{"compound": "rock-salt gallium telluride", "system": "Au-on-Ga substitution, 1 in 16", "method": "HSEsol", "mean density of states in a window of roughly ±0.4 eV centred on EF [states/eV per atom]": 0.313}
{"compound": "RbLiGeF6 (11-20) surface", "space_group": "P312", "system": "7.8 Å film", "method": "HISS+SOC", "computed Eg^dir [eV]": 6.547}
{"compound": "Ca3Pd2In3Ge", "space_group": "P31m", "system": "neutral native Ca interstitial, 27-atom cell, from the pure elements", "method": "DFT-LDA", "remark": "doubtful: it includes the strain energy of another functional's geometry", "formation energy [eV]": 1.6}
{"compound": "Ca2Rh6B (111) surface", "space_group": "Fm-3m", "system": "18.7 Å film", "method": "DFT-LDA", "remark": "doubtful: it includes the strain energy of another functional's geometry", "surface energy γ [J m⁻²]": 1.8}
{"compound": "MnPt3O8", "system": "Sb-on-Pt substitution in a sheet, 1 in 9", "method": "HSE06 hybrid DFT", "total spin magnetic moment of the cell [μB]": 10}
{"compound": "ZnMoO4", "space_group": "P2/c", "system": "(001) surface, 7.3 Å film", "method": "HSE06 hybrid DFT", "E_vac − E_VBM [eV]": 8.6}
{"compound": "ScTaCo2Bi2", "space_group": "Pmn21", "system": "(010) surface, 8.6 Å film", "method": "DFT (PBEsol)", "conduction band minimum below the vacuum level [eV]": 4.2}
{"compound": "gallium tantalate (010) surface", "space_group": "Pbcn", "system": "17.4 Å film", "method": "r2SCAN meta-GGA", "surface energy γ [J m⁻²]": 1.3}
{"compound": "TiMn2Al", "space_group": "P4/mmm", "method": "PBEsol+DMFT", "max. long-lived d moment (PM state) [μB]": 1.652, "highest instantaneous on-site magnetic moment of the d electrons [μB]": 2.480}
{"compound": "rutile TiO2", "space_group": "P42/mnm", "system": "Ce substituting for Ti, 1 in 8", "experiment": "undoped TiO2 (rutile, P42/mnm): band gap = 3.0 eV (direct)", "method": "DFT (PBEsol)", "computed largest spacing between adjacent energy levels near the Fermi level [eV]": 1.848, "computed highest occupied to lowest unoccupied eigenvalue gap [eV]": 1.848}
{"compound": "iodine", "space_group": "P2/c", "system": "neutral H interstitial defect, 32-atom cell", "method": "rVV10", "greatest distance moved by any host atom [Å]": 0.387}
{"compound": "SrSiV2O8 (10-10) surface", "space_group": "P-3", "system": "13.8 Å film", "method": "DFT (PBEsol)", "E_vac − E_VBM [eV]": 8.3}
{"compound": "ordered Mg0.4Zn0.6S (100) surface", "space_group": "I-4m2", "system": "7.7 Å film", "method": "HISS", "computed energy gap [eV]": 4.4}
{"compound": "Ni6Zn2N", "system": "thin (111)-oriented layer, about 12 Å thick (on the ordered crystal's own axes), with Cu for the outermost Ni", "method": "r2SCAN meta-GGA", "mean density of states in a window of roughly ±0.2 eV centred on EF [states/eV per atom]": 0.551}
{"compound": "HfNbCSn", "space_group": "P-3m1", "system": "(11-20) surface, 8.2 Å film", "method": "r2SCAN+SOC", "work function [eV]": 3.8}
{"compound": "CaAl2Te4", "space_group": "P4/nbm", "method": "DFT (PBEsol)", "volume per atom [Å3/atom]": 30}
{"compound": "VCrRuGa", "space_group": "F-43m", "method": "DFT (PBEsol)", "remark": "doubtful", "net spin moment [μB per atom]": 0.5}
{"compound": "TaIrO4 (100) surface", "space_group": "C2/m", "system": "11.9 Å film", "method": "HSE06 hybrid DFT", "surface energy γ [J m⁻²]": 1.6}
{"compound": "EuCrO3", "space_group": "Pnma", "method": "HSE06 hybrid DFT", "remark": "not the ground state", "largest atomic spin magnetic moment [μB]": 6.005}
{"compound": "B2 IrAl", "space_group": "Pm-3m", "system": "Sb-on-Al substitution, 1 in 16", "method": "r2SCAN+D3(BJ)-ATM", "mean density of states in a window of roughly ±0.4 eV centred on EF [states/eV per atom]": 0.522}
{"compound": "ZrPd6Au2 (100) surface", "space_group": "C2/m", "system": "12.6 Å film", "method": "BLYP", "mean density of states in a window of roughly ±0.2 eV centred on EF [states/eV per atom]": 0.521}
{"compound": "TiRuO4", "space_group": "P2_1/c", "method": "MACE-MPA-0 (machine-learned potential)", "remark": "without LO-TO splitting", "highest Γ-point phonon frequency [cm-1]": 685}
{"compound": "MnO2", "space_group": "Fd-3m", "system": "(001) surface, 6.0 Å film", "method": "r2SCAN+rVV10", "remark": "not the ground state", "net spin moment [μB per atom]": 1.0}
{"compound": "ordered Mg4.75Cd0.25Au3", "space_group": "P312", "method": "OFR2", "remark": "doubtful", "mean density of states in a window of roughly ±0.4 eV centred on EF [states/eV per atom]": 0.329}
{"compound": "Hf3ZrIn3", "space_group": "P63/m", "system": "(0001) surface, 7.5 Å film", "method": "DFT (PBEsol)", "surface energy γ [J m⁻²]": 1.4}
{"compound": "MgZn4Cd3S2Se2Te4", "space_group": "P1", "method": "MN15", "remark": "doubtful: it includes the strain energy of another functional's geometry", "excess enthalpy over a mechanical mixture of P-4 Zn2Cd2SSeTe2 and P-4 Mg2Zn2SSeTe2 [meV/atom]": -0.793}
{"compound": "Sr3TiFe2O9", "space_group": "P-3m1", "system": "neutral missing Sr atom (site 1 of 2), 45-atom cell, from the pure elements", "method": "HSE06 hybrid DFT", "remark": "doubtful: it includes the strain energy of another functional's geometry", "formation energy [eV]": 9.8}
{"compound": "B7N5P2", "space_group": "R3m", "system": "Te-on-P substitution (site 1 of 2), 16.7% Te", "method": "r2SCAN meta-GGA", "lattice parameter a [Å]": 2.737, "c-axis length [Å]": 49.19, "mean distance between the dopant and its 4 nearest neighbours [Å]": 2.148, "relative change in volume per atom [%]": 2.325}
{"compound": "Y8InSe4 (101) surface", "space_group": "I4/m", "system": "3.8 Å film", "method": "HISS", "work function [eV]": 3.3}
{"compound": "ZnAlNO (100) surface", "space_group": "Pca2_1", "system": "13.7 Å film", "method": "HSEsol", "computed energy gap [eV]": 3.0}
{"compound": "AgIn5", "space_group": "Cmmm", "system": "(010) surface, 6.5 Å film", "method": "MACE-MPA-0 (machine-learned potential)", "surface energy γ [J m⁻²]": 0.3}
{"compound": "Sr2PdGe2 (010) surface", "space_group": "C2/m", "system": "8.8 Å film", "method": "vdW-DF3-opt2", "mean density of states in a window of roughly ±0.2 eV centred on EF [states/eV per atom]": 0.488}